BP (F-43m) with O on 3.12% of the P sites (1.3×10²¹ cm⁻³), periodic array of neutral dopants, at the undoped r2SCAN lattice, site symmetry 3m, no spin-orbit coupling | r²SCAN (remark: not checked against measurements) | shift on doping of the lowest level into which the conduction band edge splits (minority spin) -0.121 eV | spectral weight of the lowest level into which the conduction band edge splits (minority spin) 50 % | shift on doping of the second-lowest level into which the conduction band edge splits (minority spin) 0.182 eV | spectral weight of the second-lowest level into which the conduction band edge splits (minority spin) 34 % | shift on doping of the third-lowest level into which the conduction band edge splits (minority spin) 0.528 eV | spectral weight of the third-lowest level into which the conduction band edge splits (minority spin) 12 %
P63mc AlN containing 3.0×10²¹ cm⁻³ of O_N substitutional defects (6.25% of N sites), periodic array of neutral dopants, at the undoped r2SCAN lattice, no spin-orbit coupling | TASK on r²SCAN geometries (remark: not checked against measurements; its carriers are neither clearly free nor bound; the conduction band edge is ill-defined) | shift on doping of the lowest level into which the conduction band edge splits -0.805 eV | spectral weight of the lowest level into which the conduction band edge splits 70 % | shift on doping of the second-lowest level into which the conduction band edge splits 0.483 eV | spectral weight of the second-lowest level into which the conduction band edge splits 27 %
BAs (F-43m) with 3.12% of the As atoms replaced by O (1.1×10²¹ cm⁻³), periodic array of neutral dopants, at the undoped r2SCAN lattice, site symmetry mm2, no spin-orbit coupling | LAK on r²SCAN geometries (remark: not checked against measurements; another form is close in energy, and other methods may prefer it; the conduction band edge is ill-defined) | shift on doping of the lowest level into which the conduction band edge splits (minority spin) -0.307 eV | spectral weight of the lowest level into which the conduction band edge splits (minority spin) 29 % | shift on doping of the second-lowest level into which the conduction band edge splits (minority spin) 0.071 eV | spectral weight of the second-lowest level into which the conduction band edge splits (minority spin) 23 % | shift on doping of the third-lowest level into which the conduction band edge splits (minority spin) 0.345 eV | spectral weight of the third-lowest level into which the conduction band edge splits (minority spin) 43 %
zinc-blende SiC (3C, F-43m) with 6.25% V substitution on the Si sublattice (3.0×10²¹ dopants/cm³), periodic array of neutral dopants, at the undoped r2SCAN lattice, site symmetry -42m, no spin-orbit coupling | TASK on r²SCAN geometries (remark: not checked against measurements; another form is close in energy, and other methods may prefer it) | shift on doping of the lowest level into which the conduction band edge splits (majority spin) -0.041 eV | spectral weight of the lowest level into which the conduction band edge splits (majority spin) 80 % | shift on doping of the second-lowest level into which the conduction band edge splits (majority spin) 1.995 eV | spectral weight of the second-lowest level into which the conduction band edge splits (majority spin) 8 %
cubic SrTiO3 (Pm-3m) with W on 3.7% of the Ti sites (6.2×10²⁰ cm⁻³), periodic array of neutral dopants, at the undoped r2SCAN lattice, no spin-orbit coupling | LAK on r²SCAN geometries (remark: not checked against measurements) | shift on doping of the lowest level into which the conduction band edge splits -0.047 eV | spectral weight of the lowest level into which the conduction band edge splits 70 % | shift on doping of the second-lowest level into which the conduction band edge splits 0.114 eV | spectral weight of the second-lowest level into which the conduction band edge splits 29 %
Pmc21 MgZnO2 doped with 2.6×10^21 cm^-3 Mo on Zn sites (12.5% substitution), ordered alloy, periodic array of neutral dopants, at the undoped r2SCAN lattice, site symmetry m, no spin-orbit coupling | HSE06 on r²SCAN geometries (remark: not checked against measurements; the host is distorted throughout the cell; another form is close in energy, and other methods may prefer it; the conduction band edge is ill-defined) | shift on doping of the lowest level into which the conduction band edge splits (minority spin) -2.077 eV | spectral weight of the lowest level into which the conduction band edge splits (minority spin) 30 % | shift on doping of the second-lowest level into which the conduction band edge splits (minority spin) 1.197 eV | spectral weight of the second-lowest level into which the conduction band edge splits (minority spin) 44 % | shift on doping of the third-lowest level into which the conduction band edge splits (minority spin) 1.967 eV | spectral weight of the third-lowest level into which the conduction band edge splits (minority spin) 10 %
cubic BN (F-43m) with Si on 6.25% of the N sites (5.3×10²¹ cm⁻³), periodic array of neutral dopants, at the undoped r2SCAN lattice, site symmetry -43m, no spin-orbit coupling | HSE06 on r²SCAN geometries (remark: not checked against measurements; another form is close in energy, and other methods may prefer it; its carriers are neither clearly free nor bound) | shift on doping of the lowest level into which the conduction band edge splits (minority spin) 0.028 eV | spectral weight of the lowest level into which the conduction band edge splits (minority spin) 66 % | shift on doping of the second-lowest level into which the conduction band edge splits (minority spin) 0.099 eV | spectral weight of the second-lowest level into which the conduction band edge splits (minority spin) 29 %
2H-MoS2 (P63/mmc) containing 2.3×10²¹ cm⁻³ substitutional Te_S defects (6.25% of S sites), bulk layered crystal, periodic array of neutral dopants, at the undoped r2SCAN+rVV10 lattice, no spin-orbit coupling | LAK on r²SCAN+rVV10 geometries (remark: not checked against measurements) | shift on doping of the lowest level into which the conduction band edge splits -0.066 eV | spectral weight of the lowest level into which the conduction band edge splits 79 % | shift on doping of the second-lowest level into which the conduction band edge splits 0.038 eV | spectral weight of the second-lowest level into which the conduction band edge splits 15 %
2H-MoS2 (P63/mmc) with Sn on 4.17% of the Mo sites (7.7×10²⁰ cm⁻³), bulk layered crystal, periodic array of neutral dopants, at the undoped r2SCAN+rVV10 lattice, site symmetry mm2, no spin-orbit coupling | HSE06 on r²SCAN+rVV10 geometries (remark: not checked against measurements; another form is close in energy, and other methods may prefer it) | shift on doping of the lowest level into which the conduction band edge splits (majority spin) -0.446 eV | spectral weight of the lowest level into which the conduction band edge splits (majority spin) 9 % | shift on doping of the second-lowest level into which the conduction band edge splits (majority spin) -0.174 eV | spectral weight of the second-lowest level into which the conduction band edge splits (majority spin) 11 % | shift on doping of the third-lowest level into which the conduction band edge splits (majority spin) -0.132 eV | spectral weight of the third-lowest level into which the conduction band edge splits (majority spin) 12 %
monoclinic β polymorph of Ga2O3 (C2/m) with Ga-site Bi doping (site fraction 4.17%, dopant density 1.6×10²¹/cm³), periodic array of neutral dopants, site beside 6 O, at the undoped r2SCAN lattice, site symmetry m, no spin-orbit coupling | r²SCAN (remark: not checked against measurements; the conduction band edge is ill-defined) | shift on doping of the lowest level into which the conduction band edge splits -1.875 eV | spectral weight of the lowest level into which the conduction band edge splits 27 % | shift on doping of the second-lowest level into which the conduction band edge splits 0.409 eV | spectral weight of the second-lowest level into which the conduction band edge splits 71 %
InSb (F-43m) with O replacing 6.25% of the Sb atoms (9.0×10²⁰ cm⁻³), periodic array of neutral dopants, at the undoped r2SCAN+rVV10 lattice, no spin-orbit coupling | HSE06 on r²SCAN geometries (remark: not checked against measurements; its carriers are neither clearly free nor bound; the conduction band edge is ill-defined) | shift on doping of the lowest level into which the conduction band edge splits -1.163 eV | spectral weight of the lowest level into which the conduction band edge splits 54 % | shift on doping of the second-lowest level into which the conduction band edge splits 1.175 eV | spectral weight of the second-lowest level into which the conduction band edge splits 40 %
CdTe (F-43m) with In on 1.56% of the Cd sites (2.3×10²⁰ cm⁻³), periodic array of neutral dopants, at the undoped r2SCAN+rVV10 lattice, no spin-orbit coupling | LAK on r²SCAN geometries (remark: not checked against measurements; its carriers are neither clearly free nor bound) | shift on doping of the lowest level into which the conduction band edge splits (majority spin) -0.098 eV | spectral weight of the lowest level into which the conduction band edge splits (majority spin) 87 % | shift on doping of the second-lowest level into which the conduction band edge splits (majority spin) 0.409 eV | spectral weight of the second-lowest level into which the conduction band edge splits (majority spin) 12 %